{"formula": "C8H10BaN4O8", "sg": "P-1, no. 2", "xc": "r2SCAN+rVV10", "elastic constant C45 [GPa]": -7.4, "elastic constant C46 [GPa]": 13.0, "elastic constant C56 [GPa]": -6.3}